Q: What does DFT (r2SCAN) give for a (110)-oriented surface of ordered Mg0.5Zn0.5Pd in No. 123 (8.3 Å film) (remark: doubtful)?
A: The density of states within about 0.2 eV of the Fermi level is 0.346 states/eV per atom.

Task: estimate the DFT-LDA result for a (110)-oriented surface of BiZnCu in No. 216 (10.9 Å film).
Answer: density of states within about 0.2 eV of the Fermi level 0.395 states/eV per atom